First-principles data

At the HSE06 hybrid DFT level, rhombohedral cesium hexafluorobromate (space group R-3m) (+3% [0001] uniaxial strain) (remark: doubtful) shows an average electron effective mass of 2.42 m₀.